| compound | symmetry | case | method | result |
|---|---|---|---|---|
| MnCo3C | Pm-3m | - | r2SCAN meta-GGA | formation energy per atom 0.03 eV/atom |
| KV2SbO8 | Pnma | 121Sb Mössbauer effect | r2SCAN meta-GGA | Sb isomer shift δ (vs. InSb) 9.00 mm/s; antimony nuclear quadrupole coupling e²Qq -0.39 mm/s; Vzz at the Sb nucleus 0.89 ×10²¹ V/m²; ηQ(Sb) 0.08 |
| calcium ruthenium silicide CaRuSi | P4/nmm | - | r2SCAN meta-GGA | ε2 at 3 eV excluding the intraband (Drude) term 9.4; ε2 at 5 eV excluding the intraband (Drude) term 7.6 |
| Tl2(SH)Br | P21/m | - | r2SCAN+rVV10 | Vzz at the H nucleus 2.14 ×10²¹ V/m²; ηQ(H) 0.02; magnitude of e²qQ/h at the H site 0.148 MHz; H NQR frequency ν_NQR (highest line) 0.112 MHz; Vzz at the S nucleus 15.0 ×10²¹ V/m²; ηQ(S) 0.09 |
| sodium silver zinc fluoride NaAgZn2F6 | C2/c | - | r2SCAN meta-GGA | mean Bader atomic volume of sodium 7.7 Å3; mean Bader atomic volume of silver 19.6 Å3; mean Bader atomic volume of zinc 9.8 Å3; mean Bader atomic volume of fluorine 14.1 Å3 |
| strontium ruthenium osmium phosphide SrRuOsP2 | I-4m2 | - | r2SCAN meta-GGA | unscreened plasma energy of the conduction electrons 3.73 eV; minimum Drude plasma frequency over polarization directions 3.29 eV; lowest plasmon frequency 18.11 eV; fraction of incident sunlight absorbed by an opaque specimen 56 %; T_vis of a 10 nm film 36 %; hyperbolic bandwidth 0.00 eV |
| CaAg2MnBr6 | R-3 | - | r2SCAN+U+rVV10 | ab-plane effective electron mass 0.30 m₀; electron m* (∥ c) 0.38 m₀ |
| LaMg4Zn2 intermetallic | P42/mnm | - | r2SCAN meta-GGA | ε2 at 0.5 eV excluding the intraband (Drude) term 102; ε2 at 0.75 eV excluding the intraband (Drude) term 65; ε2 at 1 eV excluding the intraband (Drude) term 48; ε2 at 1.25 eV excluding the intraband (Drude) term 44; ε2 at 1.5 eV excluding the intraband (Drude) term 39; ε2 at 2 eV excluding the intraband (Drude) term 18 |
| cesium indium titanium bromide CsIn2TiBr6 | Cm | - | r2SCAN+U+rVV10 | electron effective mass m* 26.00 m₀ |
| RbPuGeSe4 | P-1 | - | r2SCAN+rVV10 | minimum germanium–selenium bond distance d_min 2.33 Å; minimum plutonium–selenium bond distance d_min 2.95 Å; minimum rubidium–selenium bond distance d_min 3.36 Å |
| actinium tin fluoride AcSnF7 | P21 | - | r2SCAN meta-GGA | effective mass of electrons at an angle of 11° to [10−1] 0.65 m₀; conduction-band effective mass along b 0.74 m₀; effective mass of electrons at an angle of 6° to [101] 0.80 m₀ |
| La2Ni4ZnSi3 | P-4m2 | - | r2SCAN meta-GGA | magnitude of e²qQ/h at the Zn site 11.8 MHz; Zn NQR frequency ν_NQR (highest line) 3.55 MHz |
| yttrium scandium iodide YScI6 | C2 | - | r2SCAN shifted to the HSE06 gap with spin–orbit coupling | refractive index at 589 nm approximately along c* 2.22; refractive index along the b axis at 589 nm 2.30; index of refraction at 3° to the a-axis for a wavelength of 589 nm 2.30 |
| sodium thallium chloride Na6TlCl8 | Fm-3m | - | r2SCAN+rVV10 | mean net atomic charge of Na from Bader analysis 0.88 e; mean net atomic charge of Tl from Bader analysis 0.98 e; mean net atomic charge of Cl from Bader analysis -0.78 e |
| lanthanum nickel platinum boride La2NiPt6B | R-3m | - | r2SCAN meta-GGA | elastic modulus c11 242 GPa; elastic modulus c12 116 GPa; elastic modulus c13 128 GPa; elastic modulus c33 187 GPa; elastic modulus c44 53.9 GPa; elastic modulus c14 -23.3 GPa |
| yttrium palladium arsenide Y5Pd2As | I4/mcm | - | r2SCAN meta-GGA | Pd–Pd nearest-neighbor distance 2.88 Å; minimum yttrium–palladium bond distance d_min 2.92 Å; minimum yttrium–arsenic bond distance d_min 3.16 Å |